DFT results

PBEsol+DMFT run on orthorhombic Mn2GeO4 [Pbam] (remark: not the ground state) finished: largest lasting moment of a d shell in the paramagnet = 4.841 μB, largest instantaneous moment of a d shell = 4.857 μB